According to HISS+SOC, a (10-10)-oriented film of AlSr (approximately 12 Å thick, with Zn on the outermost Al sites) has a work function φ of 2.66 eV.
At the r2SCAN level, the (100) surface of tetragonal Zn<sub>8</sub>Cu in I4/mmm (8.0 Å thick film) shows a work function φ of 4.27 eV.
According to r2SCAN, a (110)-oriented film of ZnYMgCa (around 10 Å in thickness) has a work function φ of 3.19 eV.
According to PBEsol, the (100) surface of tetragonal Ga<sub>3</sub>ZnCa in I4mm (6.2 Å thick film) has a work function φ of 4.00 eV.
At the r2SCAN level, the (110) surface of cubic ZnIrMnTi in F-43m (8.5 Å thick film) (remark: doubtful) shows a work function φ of 4.58 eV.
At the r2SCAN level, the (001) surface of VPd2NiGe2 in P21/m (7.2 Å film) (remark: doubtful) shows a work function φ of 4.53 eV.
At the HSEsol level, a (10-10)-oriented film of AgZr<sub>2</sub>Sc<sub>6</sub> (roughly 15 angstroms thick, using the ordered phase's crystallographic axes, outermost scandium atoms replaced by lutetium) shows a work function φ of 3.64 eV.
At the HSE06 level, the (100) surface of tetragonal Ga<sub>2</sub>Ni<sub>5</sub>Sb in I4/mmm (5.6 Å thick film) shows a work function φ of 4.58 eV.
At the PBEsol level, the (001) surface of tetragonal HgRb<sub>2</sub>GeSe<sub>4</sub> in I-42m (13.8 Å thick film) shows a work function φ of 5.27 eV.
According to HSEsol, the (001) surface of ZrRh8Sb2 in Immm (18.2 Å film) has a work function φ of 5.00 eV.
At the PBEsol level, the (001) surface of monoclinic VMn<sub>2</sub>S<sub>4</sub> in C2/m (10.4 Å thick film) shows a work function φ of 5.21 eV.
At the HISS level, the (11-20) surface of rhombohedral Zn<sub>2</sub>Mg<sub>2</sub>BaGe<sub>2</sub> in R-3m (8.9 Å thick film) (remark: doubtful: this k-mesh is coarse for a metal) shows a work function φ of 3.40 eV.